{"formula": "pristine tantalum (110) substrate", "case": "surface Ta atom (bonded to 10 Ta, and to S of the adsorbate; level with the adsorbate-free surface's top heavy atom; one of 3 alike) beside reacted H2S (split into S (on Ta) and 2 × H (on Ta)), coverage 0.81 × 10¹⁴ cm⁻²", "xc": "r²SCAN ΔSCF on r²SCAN+rVV10 geometries", "remark": "other products may be lower", "Ta 4f7/2 binding energy (referenced to the Fermi level, calibrated to one measured line) [eV]": 21.96, "Ta 4f7/2 chemical shift referenced to the substrate's own Ta 4f7/2 line [eV]": 0.39, "Ta 4f7/2 XPS shift due to initial-state effects, measured from the substrate's own peak [eV]": 0.43, "final-state contribution to the Ta 4f7/2 core-level shift relative to the substrate peak [eV]": -0.04}
{"formula": "bare cubic TaN(100), distorted", "case": "surface Ta atom (bonded to 5 N, and to S of the adsorbate; 0.6 Å below the adsorbate-free surface's top heavy atom) beside intact adsorbed MeSH, coverage 0.65 per nm²", "xc": "PBEsol ΔSCF on r²SCAN+rVV10 geometries", "remark": "its lab check passed, but had no case like this; the thin slab distorts; the surface is metastable, as it has a lower form; the slab is probably too thin, so it may be 0.4 eV off; its calibration, in a metal, may not carry over", "Ta 4f7/2 binding energy (referenced to the Fermi level, calibrated to one measured line) [eV]": 23.72}